Computed values

| compound | symmetry | system | functional | substitution energy [eV] |
|---|---|---|---|---|
| Ba3SrNb2O9 | P-3m1 | copper at the niobium position, substitution level 1/4 | DFT (r2SCAN) | 11.43 |